Simulation summary

r²SCAN run on low-density non-crystalline InGaZnO4 (mass density 5.53 g/cm³), In atom (neighbours O at 2.12, 2.15, 2.26 and 2.28 Å; H at 1.72 Å; nearest metal Zn at 3.24 Å; 1.72 Å from the defect) at interstitial H (charge -1; as H on metal; nearest metals In at 1.7 Å, Ga at 2.9 Å, In at 2.9 Å, Ga at 3.4 Å and Ga at 3.5 Å) (remark: such values missed their lab check, which had only other elements; a learned potential made the glass; usually not the lowest form at this charge; includes a lasting rearrangement of the glass) finished: quadrupole coupling C_Q of ¹¹⁵In = -508 MHz, field-gradient asymmetry η = 0.69